HSE06 ΔSCF on r2SCAN+rVV10 geometries run on pristine monoclinic ZrO2(-111), surface Zr atom (bonded to 6 O and H; 1.3 Å below the adsorbate-free surface's top heavy atom) beside intact adsorbed trisilylamine, θ = 0.75 nm⁻² (remark: its lab check passed, but had no case like this; at best metastable, as a reacted form is lower; less sure for a transition metal in a compound) finished: Zr 3d5/2 binding energy shift relative to the substrate peak = -0.04 eV